compound; case; method; remark; result
Si(001)-(2×1):H with non-rebonded SB steps; "reaction Si3H8(g) + H* → Si2H5* + SiH4(g) (exchange with a surface group; the molecule's Si atom gives one of its own H atoms to the leaving group, and takes the surface's) at a surface Si atom at a step's edge, 4.73 nm² cell"; transition-state theory on ωB97M-V//r2SCAN+rVV10; not checked against measurements; "log10 of the rate of crossing the barrier in s⁻¹ (from the gas at 1 Torr, per free site, 400 °C) -7.5; log10 of the rate of crossing the barrier in s⁻¹ (from the gas at 1 Torr, per free site, 600 °C) -5.4; log10 of the rate of crossing the barrier in s⁻¹ (from the gas at 1 Torr, per free site, 800 °C) -4.1; log10 of the rate of crossing the barrier in s⁻¹ (from the gas at 1 Torr, per free site, 1000 °C) -3.1; log10 of the rate constant of crossing the barrier in s⁻¹ (from the adsorbed state, 400 °C) 0.4; log10 of the rate constant of crossing the barrier in s⁻¹ (from the adsorbed state, 600 °C) 3.1"
OH-terminated α-cristobalite SiO2(101) with 4.9 OH nm⁻² as single silanols; "reaction O-AlEt2* + H → O-AlEt(CH2CH2)* + H2 (hydrogen abstraction by a radical; following O-H* + AlEt3 → O-AlEt2* + C2H6; the grafted Al is bonded to one O and one OH of the surface), 1.63 nm² cell"; transition-state theory on RPBE//r2SCAN+rVV10; not checked against measurements; "log10 of the rate of crossing the barrier in s⁻¹ (from the gas at 1 Torr, per free site, 100 °C) 4.7; log10 of the rate of crossing the barrier in s⁻¹ (from the gas at 1 Torr, per free site, 200 °C) 4.8; log10 of the rate of crossing the barrier in s⁻¹ (from the gas at 1 Torr, per free site, 300 °C) 4.8; log10 of the rate of crossing the barrier in s⁻¹ (from the gas at 1 Torr, per free site, 400 °C) 4.9"
chlorine-covered Si(001) with a (2×1) reconstruction; "reaction BH3(g) + Cl* → BH2* + HCl(g) (exchange with a surface group; the two bonds swap partners) at a surface Ge atom next to Si, 2.36 nm² cell"; transition-state theory on HSE06-D3(BJ)//r2SCAN+rVV10 with a CCSD(T) cluster correction; not checked against measurements; "log10 of the rate of crossing the barrier in s⁻¹ (from the gas at 1 Torr, per free site, 400 °C) -11.1; log10 of the rate of crossing the barrier in s⁻¹ (from the gas at 1 Torr, per free site, 600 °C) -7.9; log10 of the rate of crossing the barrier in s⁻¹ (from the gas at 1 Torr, per free site, 800 °C) -5.8; log10 of the rate of crossing the barrier in s⁻¹ (from the gas at 1 Torr, per free site, 1000 °C) -4.4"